First-principles data

compound	space group	method	reflectance (450 nm) [%]	reflectance (550 nm) [%]	reflectance (633 nm) [%]	reflectance (650 nm) [%]
Pt₃Rh₂	I4/mmm, no. 139	r²SCAN	74	77	79	80
In₅RhHf	P4/mmm, no. 123	r²SCAN	53	52	54	54